DFT-PBEsol predicts that cubic NiCo3Si8 (#221) (remark: doubtful) has a DOS within ~0.4 eV of EF of 0.289 states/eV per atom. BLYP gives tetragonal NbTa2C2Si (#107) a DOS within ~0.4 eV of EF of 0.342 states/eV per atom. DFT-r2SCAN gives CaIrSi3 (I4mm) a DOS within ~0.4 eV of EF of 0.347 states/eV per atom. DFT-PBEsol gives the neutral silicon self-interstitial in fluorite-type nickel disilicide (periodic cell with 24 atoms) a DOS within ~0.4 eV of EF of 0.335 states/eV per atom. DFT (LDA) gives a neutral C interstitial in Hf3Cu4Ge2 (P-62m) (27-atom cell) a DOS within ~0.4 eV of EF of 0.308 states/eV per atom. DFT-PBEsol predicts that Pb substituting for In in InGaTe2 (P4/mmm) (25% Pb) has a DOS within ~0.4 eV of EF of 0.411 states/eV per atom. rSCAN predicts that delta-Al3Pd2 has a DOS within ~0.4 eV of EF of 0.226 states/eV per atom. DFT-PBE predicts that C substituting for O in Zr3O (R-3c) (1 in 8) has a DOS within ~0.4 eV of EF of 0.659 states/eV per atom. r2SCAN+D3(BJ)-ATM+SOC predicts that trigonal Sn3InCu2Au2 (#156) has a DOS within ~0.4 eV of EF of 0.293 states/eV per atom. RPBE predicts that Sn3SiGe4 (P3m1) (remark: doubtful) has a DOS within ~0.4 eV of EF of 0.156 states/eV per atom. DFT-PBEsol gives a two-dimensional (2D) nanosheet of SnTiSe4 a DOS within ~0.4 eV of EF of 0.315 states/eV per atom. LDA (VWN) predicts that monoclinic Bi2Sn4Se7 (#12) (remark: doubtful: the average over energy may be far from the value at the Fermi level itself, and can even change the other way) has a DOS within ~0.4 eV of EF of 0.165 states/eV per atom. DFT-PBEsol predicts that hexagonal Cu2Zn3Sr (#191) has a DOS within ~0.4 eV of EF of 0.477 states/eV per atom, a highest phonon frequency at q = 0 for the cell used in the calculation of 220.4 cm-1 and an energy relative to the composition-weighted average of SrCu5 and SrZn5 in their P6/mmm forms of -24.03 meV atom⁻¹. DFT-PBE predicts that orthorhombic NiCoGe2 (#26) (+2% biaxial strain in the (100) plane, indexed on the ordered cell) has a DOS within ~0.4 eV of EF of 0.453 states/eV per atom. DFT-PBE predicts that Au substituting for Pd in PdNiZn2 (Pmmm) (1 in 8) has a DOS within ~0.4 eV of EF of 0.330 states/eV per atom. DFT-r2SCAN gives Ga substituting for Li in LiPd7 (Fm-3m) (1 in 4) (remark: doubtful) a DOS within ~0.4 eV of EF of 1.081 states/eV per atom. DFT (LDA) gives ZrSi2 (Cmcm) a DOS within ~0.4 eV of EF of 0.250 states/eV per atom. DFT-PBE gives trigonal Cu3Co4 (#156) a DOS within ~0.4 eV of EF of 0.792 states/eV per atom, a spin polarization P close to the Fermi level of -51.27 % and a largest local magnetic moment (spin contribution) of 1.598 Bohr magnetons. DFT (LDA) gives hexagonal Ti6BSi2 (#189) a DOS within ~0.4 eV of EF of 0.733 states/eV per atom. LAK predicts that a neutral silicon vacancy in hexagonal WSiC2 (#186) (periodic cell with 32 atoms) has a DOS within ~0.4 eV of EF of 0.332 states/eV per atom. DFT-PBEsol predicts that Ti2CuAl (Cmmm) has a DOS within ~0.4 eV of EF of 0.976 states/eV per atom. DFT-PBE gives silicon on the phosphorus site in monoclinic Al2Ga2N2AsP (#3) (substituted fraction x = 1/4) a DOS within ~0.4 eV of EF of 0.178 states/eV per atom. DFT-PBEsol gives a neutral P vacancy in In2PSb (R3m) (28-atom cell) a DOS within ~0.4 eV of EF of 0.283 states/eV per atom. DFT-r2SCAN predicts that TaIrCo2 (P4/mmm) has a DOS within ~0.4 eV of EF of 0.707 states/eV per atom. DFT-PBEsol gives rhombohedral NbTi2Hf2N5 (#160) a DOS within ~0.4 eV of EF of 0.384 states/eV per atom. DFT-r2SCAN predicts that a neutral Al-on-Sb antisite (next to 1 Al and 3 Ga) in Ga2AlPSb2 (P3m1) (24-atom cell) has a DOS within ~0.4 eV of EF of 0.184 states/eV per atom. DFT (LDA) gives hexagonal GaAuMg (#189) a DOS within ~0.4 eV of EF of 0.294 states/eV per atom. DFT-r2SCAN predicts that sulfur on the nitrogen site (site 1 of 6) in trigonal Nb3TiHf2N6 (#156) (substituted fraction x = 1/24) has a DOS within ~0.4 eV of EF of 0.306 states/eV per atom. PW91 gives tetragonal Cu2TiMg (#123) a DOS within ~0.4 eV of EF of 0.691 states/eV per atom, a spin polarization P close to the Fermi level of 12.99 % and a largest local magnetic moment (spin contribution) of 0.383 Bohr magnetons. DFT-PBEsol gives a neutral nickel vacancy in L21 MnNi2Si (periodic cell with 32 atoms) a DOS within ~0.4 eV of EF of 0.659 states/eV per atom, a spin polarization P close to the Fermi level of -27.05 %, a total magnetization of the cell of 29.68 Bohr magnetons and a largest local magnetic moment (spin contribution) of 3.298 Bohr magnetons. DFT-PBEsol gives a sheet of Zn3SiGe2S9 a DOS within ~0.4 eV of EF of 0.244 states/eV per atom. vdW-DF predicts that barium on the lanthanum site in anti-ThCr2Si2-type BiLa2O2 (substituted fraction x = 1/10) (remark: doubtful) has a DOS within ~0.4 eV of EF of 0.174 states/eV per atom.